Compound & Space group & Case & Method & Result \\
\hline
CrRh$_2$ (0001) & P6$_3$/mmc & 12.7 Å film & DFT-r2SCAN & mean distance to the nearest neighbour 2.496 Å; distance between the film's outermost nuclei 10.30 Å; shortest distance between two atoms 2.478 Å \\
SrAg$_3$Ga$_2$ (110) & C2/m & 12.4 Å film & DFT-r2SCAN & mean distance to the nearest neighbour 2.690 Å; distance between the film's outermost nuclei 11.80 Å; shortest distance between two atoms 2.449 Å \\
Ba$_3$Mg$_2$ (110) & P4/mmm & 6.0 Å film & DFT-r2SCAN & mean distance to the nearest neighbour 3.651 Å; distance between the film's outermost nuclei 4.380 Å; shortest distance between two atoms 3.503 Å \\
CsCrTe$_2$ (11$\bar{2}$0) & R$\bar{3}$m & 6.2 Å film & DFT-r2SCAN & mean distance to the nearest neighbour 2.987 Å; distance between the film's outermost nuclei 5.634 Å; shortest distance between two atoms 2.662 Å \\
Ni2CuAl4 & R3m & (11-20) surface, 5.5 Å film & DFT-r2SCAN & mean distance to the nearest neighbour 2.379 Å; distance between the film's outermost nuclei 4.349 Å; shortest distance between two atoms 2.297 Å \\
tetragonal double perovskite Cs$_2$AgAuCl$_6$ (100) & - & 10.8 Å film & DFT-HSE06 & mean distance to the nearest neighbour 2.589 Å; distance between the film's outermost nuclei 10.81 Å; shortest distance between two atoms 2.289 Å \\
Pb$_7$Se$_6$Te (100) & C2/m & 13.6 Å film & DFT-HSE06 & mean distance to the nearest neighbour 2.865 Å; distance between the film's outermost nuclei 12.61 Å; shortest distance between two atoms 2.771 Å \\
Au$_3$In$_2$Bi$_2$ (110) & C2/m & 4.1 Å film & DFT-PBEsol & mean distance to the nearest neighbour 2.758 Å; distance between the film's outermost nuclei 4.050 Å; shortest distance between two atoms 2.672 Å \\
NiGe$_2$ (111) & Fm$\bar{3}$m & 13.1 Å film & DFT-r2SCAN & mean distance to the nearest neighbour 2.435 Å; distance between the film's outermost nuclei 11.32 Å; shortest distance between two atoms 2.410 Å \\
In7GaSe8 & R3m & sheet, 1 layer & HSE06+D3 & mean distance to the nearest neighbour 2.594 Å; height between the outermost atoms 5.423 Å; lattice constant a 7.981 Å \\
MgCdZn$_2$Te$_4$ (11$\bar{2}$0) & P3m1 & 11.0 Å film & DFT-HSE06 & mean distance to the nearest neighbour 2.682 Å; distance between the film's outermost nuclei 9.710 Å; shortest distance between two atoms 2.575 Å \\
CdSiP$_2$ chalcopyrite (110) & - & 18.0 Å film & DFT-HSE06 & mean distance to the nearest neighbour 2.312 Å; distance between the film's outermost nuclei 17.09 Å; shortest distance between two atoms 2.130 Å \\
Ir$_4$CoAl$_5$ (101) & P4/mmm & 11.6 Å film & DFT-PBEsol & mean distance to the nearest neighbour 2.483 Å; distance between the film's outermost nuclei 10.81 Å; shortest distance between two atoms 2.322 Å \\
CaO$_2$ (100) & Pna2$_1$ & 10.5 Å film & DFT-HSE06 & mean distance to the nearest neighbour 1.751 Å; distance between the film's outermost nuclei 8.771 Å; shortest distance between two atoms 1.452 Å \\
U$_2$O$_4$BrCl & - & free-standing 2D crystal & DFT-PBEsol & mean distance to the nearest neighbour 2.276 Å; height between the outermost atoms 7.457 Å; lattice constant a 7.889 Å; lattice constant b 8.222 Å; mean distance from Br to its 3 nearest neighbours 2.950 Å; mean distance from Cl to its 3 nearest neighbours 2.804 Å \\
ZrTiN$_2$ (001) & I4$_1$/amd & 4.4 Å film & DFT-r2SCAN & mean distance to the nearest neighbour 2.103 Å; distance between the film's outermost nuclei 2.243 Å; shortest distance between two atoms 2.052 Å \\